Calculated properties

| compound | symmetry | case | theory | remark | electronic density of states near the Fermi level (within about 0.2 eV) [states/eV per atom] |
|---|---|---|---|---|---|
| TiNiGeSi (100) surface | Pmn21 | 3.9 Å thick film | DFT (PBE) | doubtful | 0.666 |
| SrCu2Sb2 (110) surface | P4/nmm | 4.5 Å thick film | DFT (PBEsol) | - | 0.400 |